r2SCAN gives the (001) surface of Ca2MnN3 [P-1] (5.8 Å film) a surface energy of 1.1 J/m2.
PET-MAD-S 1.6 (machine-learned potential) predicts that Sr2Zn3 [Cmce] (remark: without LO-TO splitting) has a highest zone-center phonon of 152 cm-1.
BEEF-vdW predicts that Cd substituting for Zn (site 1 of 3) in Sr2Pt3Zn4In [C222] (1 in 12) has a density of states within about 0.4 eV of the Fermi level of 0.395 states/eV per atom.
rVV10+SOC gives a 2D sheet of PuBr3-type neodymium bromide (2 layers) a largest spin moment on one atom of 2.905 μB and a largest orbital moment on one atom, in size of 1.200 μB.
PBEsol predicts that a (001)-oriented film of Au5Ag6Ga (about 12 Å thick ({110} on the underlying tetragonal axes), with Li for the outermost Ag) (remark: doubtful) has a density of states within about 0.2 eV of the Fermi level of 0.342 states/eV per atom.
r2SCAN gives the (010) surface of Ca2SnSe4 [Pbam] (5.8 Å film) a surface energy of 0.6 J/m2.
BEEF-vdW predicts that a (110)-oriented surface of Ta2Ru [P4/mmm, No. 123] (9.0 Å film) has a density of states within about 0.2 eV of the Fermi level of 0.982 states/eV per atom.
r2SCAN gives a (010)-oriented film of Ta2NbAsP2 (about 15 Å thick ({10-10} on the underlying hexagonal axes), with V for the outermost Ta) (remark: doubtful) a work function of 4.4 eV.
HLE17 predicts that a (11-20)-oriented film of Pt2Al3 (about 8 Å thick) has a work function of 5.3 eV.
PBEsol gives a neutral Ni vacancy defect (site 2 of 3) in PtNi6AgAl8 [Cmmm, No. 65] (32-atom cell, from the pure elements) a formation energy of 1.1 eV.
LDA predicts that a (311)-oriented surface of fluorite-type PtSn2 (3.9 Å film) (remark: doubtful: it includes the strain energy of another functional's geometry) has a surface energy of 1.2 J/m2.
PBEsol gives Bi substituting for S in Rb3KS2 [P-4m2] (1 in 8) a net spin moment of the cell of 1 μB and a largest spin moment on one atom of 0.563 μB.